At the HSE06 hybrid DFT level, Ga4Al3N5AsP [Cm] shows a calculated band gap of 0.00 eV.